| compound | space group | system | functional | remark | result |
|---|---|---|---|---|---|
| TaSi$_2$ (tantalum disilicide) | P6$_2$22 | native Si interstitial, non-split, open-site interstitial, lowest E$_f$ of those found | r²SCAN + dilute-defect thermodynamics | not checked against measurements | apparent defect formation energy at 300 °C, stoichiometric composition 4.09 eV; effective formation energy at 300 °C with 0.2 at.% excess Si 3.09 eV; effective formation energy at 300 °C with 0.2 at.% excess Ta 5.22 eV |
| amorphous Al2O3 with 7.2 OH per nm² | - | dicarbonyl(methylcyclopentadienyl)(nitrosyl)molybdenum adsorbed on a full inhibitor layer of (dimethylamino)trimethylsilane (bound by SiMe3(NMe2) + H* → SiC3H9* + C2H7N; 2.7 per nm²), 1.11 nm² cell | transition-state theory on optB88-vdW//r²SCAN+rVV10 | not checked against measurements; one patch of a glass that a learned potential made; the slab has a lower form; with estimated vibrations | k$_B$ T² d ln k$_{des}$/dT for molecular desorption at 250 °C 0.83 eV; log10 of the molecular desorption rate constant in s⁻¹ at 150 °C 8.0; log10 of the molecular desorption rate constant in s⁻¹ at 250 °C 9.9; log10 of the molecular desorption rate constant in s⁻¹ at 350 °C 11.2 |
| the gas-phase dissociative electron attachment e⁻ + MoO2ClI → MoOClI + O⁻ | - | - | ωB97M-V//ωB97X-D3(BJ) | not checked against measurements; unsure, as CCSD(T) disagrees | thermochemical threshold at 0 K 4.23 eV |
| P on Te's site in free-standing monolayer 2H-WTe2 | - | - | r²SCAN+rVV10+SOC | such values missed their lab check | (1+/0) CTL above the VBM -0.46 eV; (1+/0) CTL below the CBM 1.32 eV; charge-state transition energy E(+1/0) on the absolute vacuum scale -5.05 eV; (0/1−) CTL above the VBM 0.16 eV; (0/1−) CTL below the CBM 0.70 eV; charge-state transition energy E(0/-1) on the absolute vacuum scale -4.43 eV |
| Si(001)-(2×1) with first-layer atoms of Ge and all other surface sites capped by H | - | reaction PHC(CH3)3* → PH2* + CH2C(CH3)2(g) (β-hydride elimination; the group's β H atom goes to the P atom that bore the alkyl) at the two atoms of one dimer (Ge-PHC(CH3)3 and Ge-H), surface cell area 2.36 nm² | transition-state theory on RPBE//r²SCAN+rVV10 | not checked against measurements; a lower path may exist | log10 of k in 1/s for the activated step at a temperature of 400 °C 0.1; log10 of k in 1/s for the activated step at a temperature of 600 °C 3.4; log10 of k in 1/s for the activated step at a temperature of 800 °C 5.5; log10 of k in 1/s for the activated step at a temperature of 1000 °C 6.9 |
| zb-Al$_{0.67}$Sc$_{0.33}$N:Ga with Ga on 33.3% of cation sites | - | fully relaxed, single Sc$_{16}$Al$_{16}$Ga$_{16}$N$_{48}$ SQS | DFT (LDA) | - | unit-cell edge length a 4.533 Å |
| O(2×1)/Mo(110) with threefold-hollow adsorption at θ_O = 0.5 | - | surface O atom (bonded to 3 Mo, and to Si of the adsorbate; 0.3 Å above the adsorbate-free surface's top heavy atom) beside reacted SiH3(NMe2) (split into C2H8NSi (on Mo and O) and H (on Mo)), at a coverage of 0.89/nm² | r²SCAN+rVV10 | other products may be lower | min. O-Mo bond distance 2.10 Å; maximum O–Mo bond length 2.37 Å; substrate–adsorbate bond distance d(O–Si) 1.65 Å |
| the gas-phase reaction Al(CH2CHCH2)Cl2 → Al(CH2CHCH)Cl + HCl | - | - | rev-vdW-DF2//PBE0-D3(BJ) | not checked against measurements | enthalpy of reaction at 298 K 231.0 kJ mol⁻¹ |
| amorphous SiO$_2$ with 4.1 OH/nm² | - | bis(ethylbenzene)molybdenum adsorbed on a full inhibitor layer of trimethoxy(propyl)silane (bound by Si(nPr)(OMe)3 + H* → SiC5H13O2* + CH4O; 2.8 per nm²), 1.45 nm² surface unit cell | transition-state theory on r²SCAN+rVV10 | not checked against measurements; one patch of a glass that a learned potential made; the slab has a lower form; with estimated vibrations | k$_B$ T² d ln k$_{des}$/dT for molecular desorption at 250 °C 0.61 eV; log10 of the pre-exponential for desorption of the adsorbed molecule without reaction, in s⁻¹, at 250 °C 18.4; log10 of the molecular desorption rate constant in s⁻¹ at 150 °C 11.2; log10 of the molecular desorption rate constant in s⁻¹ at 250 °C 12.6 |
| Hf-substituted InGaZnO$_4$ (R3m, 11.1% of the In sublattice, 1.4×10²¹ cm⁻³) | - | Ga and Zn on separate crystal planes, periodically arranged neutral dopants, cell fixed to the undoped r2SCAN one, site point group m, spin-orbit interaction omitted | DFT-r2SCAN | not checked against measurements; another form is close in energy, and other methods may prefer it | Fermi energy E$_F$ above the conduction-band minimum (CBM) 1.288 eV |
| gas-phase dissociation HfCpCl⁻ → HfCl⁻ + Cp | - | - | ωB97M-V//ωB97X-D3(BJ) | not checked against measurements | dissociation energy D_0 4.92 eV |
| gas-phase dissociative electron attachment e⁻ + Mg(NH2)(NEtMe) → Mg(NH2)⁻ + NEtMe | - | - | PBE0-D3(BJ)//ωB97X-D3(BJ) | not checked against measurements | thermochemical threshold at 0 K 1.76 eV |
| reaction Mo(N(CH3)2)(NH)* → Mo(N(CH3)2)N* + H* on Mo/N-terminated β-Mo2N(001) | - | - | harmonic transition-state theory on RPBE//rev-vdW-DF2 | - | log10 k$_{fwd}$ (s⁻¹) at 200 °C 1.6; log10 k$_{fwd}$ (s⁻¹) at 300 °C 3.6; log10 k$_{fwd}$ (s⁻¹) at 400 °C 5.0; common logarithm of the rate constant of the back reaction in s⁻¹ per site, at 300 °C and unit coverages 3.8 |
| gas-phase reaction La(nacnac)3 → La(nacnac)2 + nacnac | - | nacnac: N,N'-dimethyl-2,4-pentanediiminato | ωB97M-V//PBE0-D3(BJ) | not checked against measurements; the functionals disagree widely | BDE_298 465.4 kJ mol⁻¹; reaction Gibbs free energy at 298 K and 1 bar 400 kJ mol⁻¹; reaction Gibbs free energy at 500 K and 1 bar 354 kJ mol⁻¹; reaction Gibbs free energy at 700 K and 1 bar 309 kJ mol⁻¹ |
| W (tungsten) | Im-3m | (112) CTB | PBEsol on r²SCAN geometries | not checked against measurements | planar fault energy 741 mJ/m² |
| amorphous indium gallium zinc oxide with an atomic ratio of In:Ga:Zn = 2:1:1 | - | In atom (bonded to 4 O; 3.50 Å from the defect) at interstitial H (charge -1; as H on metal; nearest metals In at 1.9 Å, In at 1.9 Å, In at 2.9 Å, Zn at 3.3 Å and Ga at 3.4 Å) | DFT-r2SCAN | not checked against measurements; a learned potential made the glass; usually not the lowest form at this charge; without the cell's charged background, about 0.2 eV higher per unit of positive charge; with the core hole its sign may differ | In 1s binding energy shift in the initial-state approximation, relative to the In mean in the pristine film 0.27 eV; initial-state In 1s core-level shift (CLS) from the same atom's binding energy in the pristine structure 0.06 eV |
| amorphous InGaZnO$_4$ with 6.9 OH groups/nm² | - | C atom (in C5H8InO3; bonded to 3 H and C; one of 2 alike) of the adsorbed product of the step O-In(acac)2* + H2O → O-In(OH)(acac)* + Hacac (earlier: In(acac)3 binds at O-H and loses acac as Hacac), at a coverage of 0.86/nm² | HSE06 ΔSCF on r²SCAN+rVV10 geometries | not checked against measurements; one small patch, and a learned potential made the glass; the surface is metastable, as it has a lower form; the product may have lower forms | core-level C 1s binding-energy shift (relative to C bonded to 3 H and C in gaseous In(acac)3) -0.67 eV |
| fluorinated (110)-oriented rutile SnO$_2$ with a surface fluorine concentration of 9.3 atoms nm⁻² | - | reaction SnH2* + F* + H2(g) → SnH3* + HF(g) at a top Sn atom (originally bonded to 5 O and 1 F), surface unit cell of 1.29 nm² | rev-vdW-DF2//r²SCAN+rVV10 | not checked against measurements; a state may be metastable; sensitive to the slab's thickness | reaction energy ΔE for taking up the ligand 1.68 eV |
| the gas-phase reaction RuF4 → RuF3 + F | - | - | ωB97M(2)//PBE0-D3(BJ) | not checked against measurements | BDE_298 336.3 kJ mol⁻¹ |
| gas-phase Al(CF$_3$)Cl fragmenting into Al(CF$_3$) and atomic chlorine | - | - | B2GP-PLYP-D3(BJ)//ωB97X-D3(BJ) | not checked against measurements | bond dissociation energy at 0 K 3.40 eV |
| InP (indium phosphide) | F-43m | Bi substituting for P at the (110) antiphase boundary, after shear displacement parallel to the boundary plane, starting from the ideal structure, defect charge q = 0 | DFT-r2SCAN | - | Bader charge on Bi at the site closest to the fault plane -0.16 e; nearest-neighbour distance of Bi at the site closest to the fault plane 2.601 Å; Bader charge of Bi far from the fault -0.53 e; nearest-neighbor distance of Bi far from the fault 2.799 Å; relaxation volume far from the fault 19.8 Å3 |
| rearranged form of bare β-Ga2O3(010) | - | recoil ejection of O from the surface, kick along the outward normal to the O atom, which has 2 O-Ga bonds to the surface and is outermost, 1.37 nm² cell at 0 K, one trajectory after a recoil of 8.276 eV | r²SCAN molecular dynamics | - | upward displacement of the O atom at 73.04 fs 3.51 Å |
| gas-phase dissociative ionization e⁻ + Mo(tBu)Cl5 → Mo(tBu)Cl4⁺ (as loosely held pieces) + Cl + 2 e⁻ | - | - | ωB97M-V//ωB97X-D3(BJ) | not checked against measurements; far from the other functionals; the neutral has a lower form | thermochemical threshold at 0 K 8.00 eV |
| hydroxylated m-HfO$_2$(-111) with terminal and bridging OH coverages of 2.3 and 2.3 nm⁻² | - | N atom (bonded to 2 C and Zr; one of 2 alike) of intact adsorbed Zr(NMe2)4, at a coverage of 0.76/nm² | PBEsol ΔSCF on r²SCAN+rVV10 geometries | its lab check passed, but had no case like this; at best metastable, as a reacted form is lower | N 1s binding energy (referenced to the vacuum level of the adsorbate-free surface, calibrated to one measured line) 402.85 eV |
| reaction of [RuF₂(H₂O)₄]⁺ with F⁻ in water to give dissolved [RuF₃(H₂O)₃] and H₂O | - | - | LC-ωPBE-D3(BJ)/SMD//B3LYP-D4 with no outer waters | the same calculation in ωB97M-V/SMD missed its lab check; the method's mean absolute error on like measurements is 8.8 log units | log K for binding at 25 °C 13.8 |
| amorphous indium gallium zinc oxide with an atomic ratio of In:Ga:Zn = 1:3:6 | - | Ga atom (bonded to 4 O; 3.20 Å from the defect) at an O vacancy holding one H (charge +1; as H on metal; the missing O was bonded to 1 In, 2 Ga and 1 Zn; nearest metals Ga at 1.8 Å, Zn at 1.9 Å, In at 2.6 Å, Ga at 2.9 Å and Ga at 3.3 Å) | LAK on r²SCAN geometries | such values missed their lab check; a learned potential made the glass; includes a lasting rearrangement of the glass | ⁷¹Ga quadrupole coupling C_Q (eQV_zz/h) -20.4 MHz |
| the reaction cyclo[C(C(CH)(CH3))CHCHC(CH3)(O)CHCH]* + O* → cyclo[C(C(CH)(CH3))CCHC(CH3)(O)CHCH]* + OH* on Ru(10-11) | - | - | optB88-vdW//rev-vdW-DF2 | not checked against measurements | reaction energy with each species adsorbed separately 0.10 eV |
| single zirconium atom adsorbed on the Si/Zr-terminated (211) face of Zr$_2$Si in the CuAl$_2$ structure | - | unreconstructed surface, lowest-energy termination | DFT-PBEsol | the same calculation in r2SCAN missed its lab check on pure metals' adatoms; a lower path may exist; uses lower magnetic states in which it wasn't relaxed; this ideal face wouldn't be stable in equilibrium | migration energy barrier transverse to [-111] 1.72 eV; activation energy Q for diffusion transverse to [-111], formation plus migration, at exact stoichiometry and 300 °C 2.70 eV |
| dissociation of gaseous Ga(OH)$_2$⁻ into Ga(OH) and OH⁻ | - | - | ωB97M-V//ωB97X-D3(BJ) | not checked against measurements | dissociation energy D_0 2.44 eV |
| the reaction cyclo[C(C)CCHCHCH]* → CCHCHCHCC* on Ir(211) | - | - | r²SCAN+rVV10//rev-vdW-DF2 | the same calculation in rev-vdW-DF2 missed its lab check | activation energy from the adsorbed reactant 1.24 eV |
| adsorbed layer of 1,3-C6H8 on Rh(111) | - | 1.57 nm² cell, chd: 1,3-cyclohexadiene | r²SCAN+rVV10//rev-vdW-DF2 | not checked against measurements; the slab's lower magnetic state isn't used | ΔE$_{ads}$ per adsorbate (mean, 0.6 nm^-2, negative = exothermic) -2.85 eV; ΔE$_{ads}$ per adsorbate (mean, 1.3 nm^-2, negative = exothermic) -2.80 eV; ΔE$_{ads}$ per adsorbate (mean, 1.9 nm^-2, negative = exothermic) -2.76 eV; ΔE$_{ads}$ per adsorbate (mean, 2.5 nm^-2, negative = exothermic) -2.69 eV |
| aqueous reaction HF + H11N7Si4 (SMILES N[Si]12N[SiH]3N[SiH](N[SiH](N3)N1)N2) → H12FN7Si4 (SMILES N[SiH]1N[SiH]2N[SiH](N1)N[Si](N)(F)N2) | - | purely implicit solvation in pure water, undissociated molecules at 1 M | ωB97M-V/C-PCM//B3LYP-D4 | checked against only a few measurements | reaction Gibbs energy Δ$_r$G at 25 °C -132.9 kJ mol⁻¹ |